clean TiN(100) surface, surface N atom (bonded to 5 Ti, and to Hf of the adsorbate; 0.2 Å above the adsorbate-free surface's top heavy atom) beside the adsorbed product of the step Hf(NEtMe)4 → Hf(NEtMe)3* + NEtMe*, coverage 0.86 per nm² by r²SCAN ΔSCF on r²SCAN+rVV10 geometries (remark: its lab check passed, but had no case like this; the product may have lower forms) -> initial-state component of the N 1s binding energy shift with respect to the substrate line 0.21 eV